1. bare wurtzite ZnO(10-10), reaction ZnCl2(PEt3)* + 2 H* (on O) → Zn vacancy holding 2 H + ZnCl2(PEt3)(g) at a top Zn atom (originally bonded to 3 O), 1.34 nm² cell: r²SCAN+rVV10 (remark: not checked against measurements; a state may be metastable) desorption energy of the volatile etch product 3.55 eV
2. Si-N bond scission by aqueous HF in Si(NHSiH$_{3}$)F$_{2}$-NHSiH$_{3}$ (a model cluster for Si3N4), 3 additional explicit water molecules, 1 M etchant, associative mechanism: PBE0-D3(BJ)/SMD//B3LYP-D4 (remark: this method missed its lab check; the change with temperature is unreliable; ωB97M-V's Si-N barriers are far below those from measured etch rates) log10 of the reaction rate per bond in 1/s from the Eyring equation at 80 °C with 1 M etchant 5.0
3. a 6-atom Al cluster on bare GaN(10-10), lowest form found, unreacted with the surface: rev-vdW-DF2 (remark: the same calculation in r2SCAN+rVV10 missed its lab check; a larger cell may hold a lower, longer shape; the flat form isn't level) cluster binding energy per atom vs. separated adatoms on the surface (positive = bound) 0.62 eV, energy required to detach a single atom from the cluster onto the bare surface as an isolated adatom 0.59 eV, E$_{form}$ per atom (vs. bulk metal) -0.17 eV, binding energy per atom relative to free atoms (positive = bound) 3.51 eV, energy required to break up into separate 4- and 2-atom clusters on the surface 0.95 eV, energy required to break up into separate 3- and 3-atom clusters on the surface 1.41 eV
4. first transition state in the aqueous cleavage of the Si-O bond of Si(OH)3-OSiH3 (a cluster model of SiO2) by HF with H3PO4, 3 further explicit waters, etchant at 1 mol/L, its parts already together, associative path; at this point: Si-F forms: B3LYP-D4/C-PCM interatomic distance r(Si-O) for the bond to the departing group 1.652 angstrom, magnitude of the imaginary vibrational frequency 161 cm^-1, internuclear distance of the nascent Si–F bond 2.176 angstrom, angle θ between the incipient bond and the bond to the leaving group (LG) 178 °
5. the gas-phase dissociative ionization e⁻ + Hguan → (CH3)2CHNHC(N(CH3)2)NC(CH3)2 + H⁺ + 2 e⁻, parent molecule: N,N'-diisopropyl-N'',N''-dimethylguanidine: PBE0-D3(BJ)//ωB97X-D3(BJ) 0 K thermochemical threshold energy 17.16 eV
6. amorphous Si$_{3}$N$_{4}$ with surface densities of 4.3 NH$_{2}$ and 4.3 NH per nm², dicarbonyl(methylcyclopentadienyl)(nitrosyl)molybdenum adsorbed on a full inhibitor layer of acetylacetone (enol) (bound by Hacac + NH2* → C5H7O2* + NH3; 3.4 per nm²), 1.16 nm² of surface per supercell: transition-state theory on r²SCAN+rVV10 (remark: not checked against measurements; one patch of a glass that a learned potential made; the slab has a lower form; with estimated vibrations) Arrhenius activation energy for molecular desorption (250 °C) 0.53 eV, log10 A (s⁻¹), molecular desorption, 250 °C 17.9, log10 of the rate constant for non-dissociative desorption in s⁻¹ at 150 °C 11.5, log10 of the rate constant for non-dissociative desorption in s⁻¹ at 250 °C 12.8
7. W-site Ag in free-standing 2H-WSe$_{2}$ single layer: dielectric-dependent range-separated hybrid r²SCAN (remark: a charge is only barely stable) equilibrium charge state at midgap 0.00 e, highest stable charge state 1 e, lowest accessible stable charge state q -2 e
8. gas-phase reaction WOF2 → WOF + F: ωB97M(2)//PBE0-D3(BJ) ΔH$_{rxn}$ at 298 K 588.1 kJ/mol
9. cubic Sc$_{2}$O$_{3}$, magnesium at an interstitial site, dopant-favourable growth limit, μ_Mg − μ_Mg(elemental) = 0 eV: r²SCAN with HSE06 band edges (remark: a lower state may be missing; not checked against measurements) E$_{form}$ at the VBM (q = +2) -5.76 eV, E$_{form}$ at the VBM (q = +1) -1.13 eV, E$_{form}$ at the VBM (q = 0) 3.84 eV, defect formation energy E^f for a mid-gap Fermi level -0.07 eV
10. the gas-phase reaction TeH(OSiMe3) → Te + SiMe3(OH): r²SCAN-D4//PBE0-D3(BJ) (remark: not checked against measurements; spin-orbit coupling is treated only roughly) heat of reaction at 298 K (ΔH, negative if exothermic) 46.3 kJ/mol
11. SF6 adsorbed on bare Pt(111), coverage 0.94 per nm², intact: r²SCAN+rVV10 (remark: this method missed its lab check) E$_{slab}$+ads − E$_{slab}$ − E$_{ads}$,free -0.32 eV
12. SrTiO$_{3}$ (perovskite, 8 f.u. cell, 2 Y in place of Sr, 2 Al in place of Ti), space group P1, single quasi-random configuration, relaxed stress-free cell, referred to pseudocubic axes a ≤ b ≤ c: PBEsol on r²SCAN+rVV10 geometries (remark: not checked against measurements) site-averaged aa component of the Ti Born effective charge tensor 6.42 e, average Ti Born charge Z* parallel to b 6.58 e, mean Z*$_{cc}$(Ti) 6.28 e, site-averaged aa component of the Al Born effective charge tensor 3.88 e, average Al Born charge Z* parallel to b 3.00 e, mean Z*$_{cc}$(Al) 3.88 e
13. gas-phase reaction SiH4 + H2S → SiH3(SH) + H2: transition-state theory on CCSD(T)//PBE0-D3(BJ) (remark: not checked against measurements; the barrier from the reactants' complex may be much higher) log10 of the rate per molecule in s⁻¹ at a co-reactant partial pressure of 100 Pa and 200 °C -19.6, log10 of the rate per molecule in s⁻¹ at a co-reactant partial pressure of 100 Pa and 300 °C -15.5, log10 of the rate per molecule in s⁻¹ at a co-reactant partial pressure of 100 Pa and 400 °C -12.5
14. single Nb atom on free-standing ML 1H-MoSe$_{2}$ with one empty Se column: RPBE on r²SCAN+rVV10 geometries (remark: the same calculation in r2SCAN+rVV10 missed its lab check) maximum binding energy over all sites, relative to the free atom (positive = bound) 4.90 eV, E$_{TS}$ (through-sheet penetration, free atom = 0) -2.56 eV, energy relative to an adatom on the pristine sheet at its deepest site -3.20 eV, energy at the top of the pass-through path measured from the adatom state on the pristine monolayer -0.86 eV
15. adlayer of ScCp on Sc/Si-terminated ScSi(010) (axes c < a < b), slab area 1.16 × 10⁻¹⁴ cm² per cell: RPBE//rev-vdW-DF2 (remark: not checked against measurements; lies above a mixture of thinner and denser layers in rev-vdW-DF2) adlayer formation energy per adsorbate at 1.7/nm², with bulk Sc, gaseous CH$_{4}$ and gaseous H$_{2}$ as reference states 5.42 eV, adlayer formation energy per adsorbate at 2.6/nm², with bulk Sc, gaseous CH$_{4}$ and gaseous H$_{2}$ as reference states 5.41 eV
16. interstitial C at the asymmetric 53° grain boundary (12 -10 -2 3)/(-4 -6 10 13) in hcp Ru, site ranked 3 of 123 from the most stable by a learned potential, 0.77 solute atoms per nm²: RPBE (remark: not checked against measurements) E$_{seg}$ relative to the most stable site in bulk Ru (negative if bound) -1.18 eV
17. gas-phase reaction PMe → P + Me: a collision-limit estimate on ωB97M(2)//PBE0-D3(BJ) (remark: not checked against measurements) log10 of an upper bound on the high-pressure rate constant in s⁻¹ at 200 °C -13.1, log10 of an upper bound on the high-pressure rate constant in s⁻¹ at 300 °C -8.0, log10 of an upper bound on the high-pressure rate constant in s⁻¹ at 400 °C -4.4
18. the gas-phase ion-pair formation e⁻ + AlCl2(OCH2CF3) → AlCl2⁺ + OCH2CF3⁻ + e⁻: r²SCAN-D4//ωB97X-D3(BJ) (remark: not checked against measurements) 0 K thermochemical threshold energy 10.38 eV
19. GaP (F-43m), Ge on P's site at the perfect screw dislocation, Burgers vector 1/2⟨110⟩, line along ⟨110⟩, core structure: glide set, reconstructed with a double period, one defect per 15.4 Å of line: dielectric-dependent r²SCAN hybrid on r²SCAN geometries (remark: the same calculation in r2SCAN missed its lab check in Si) binding energy to the dislocation in charge state -1 (positive = attractive) 0.72 eV
20. MgO:Be (rock salt, 2 Be_Mg in 16 f.u.), (111) layer, ε$_{biaxial}$ = +2%, one quasi-random configuration, SG P1, pseudocubic setting with a ≤ b ≤ c: r²SCAN+rVV10 (remark: not checked against measurements; includes local shifts around the defects) average a-axis polar displacement of magnesium atoms 0.028 angstrom, mean Mg polar displacement along the b axis 0.029 angstrom, site-averaged Mg polar displacement δ$_{c}$ 0.016 angstrom, ionic polarization calculated from formal charges 21.0 μC/cm2
21. TaI$_{5}$* → TaI$_{4}$* + I* on the Al-terminated Al$_{3}$Ta(110) surface: r²SCAN+rVV10//rev-vdW-DF2 (remark: the same calculation in rev-vdW-DF2 missed its lab check) energy barrier for the surface reaction from the adsorbed initial state 0.36 eV, energy of the activated complex relative to the reactant in the gas phase -2.53 eV
22. theta-TaN (P-6m2), Mg on Ta's site: PBEsol (remark: not checked against measurements) lowest eigenvalue of the elastic dipole tensor (positive for lattice expansion) -5.9 eV, P$_{2}$, elastic dipole tensor eigenvalue with P$_{1}$ ≤ P$_{2}$ ≤ P$_{3}$ (positive for expansion) 1.5 eV, P$_{1}$ (elastic dipole principal values ordered P$_{1}$ ≥ P$_{2}$ ≥ P$_{3}$, positive for dilatation of the crystal) 1.5 eV
23. clean (111) surface of copper, O atom (bonded to C and Si, and to Cu of the surface; one of 2 alike) of intact adsorbed Si(nPr)(OMe)3, adsorbed at an areal density of 0.67/nm²: PBEsol ΔSCF on r²SCAN+rVV10 geometries (remark: not checked against measurements) core-level O 1s binding-energy shift (relative to O bonded to C and Si in gaseous Si(nPr)(OMe)3, after adding the adsorbate-free surface's work function) -0.18 eV
24. MoO2Cl2 adsorbed on bare Ge(100), with buckled dimers (p(2×2)), coverage 0.78 per nm², intact: rev-vdW-DF2//r²SCAN+rVV10 (remark: the same calculation in r2SCAN+rVV10 missed its lab check) E$_{slab}$+ads − E$_{slab}$ − E$_{ads}$,free -1.22 eV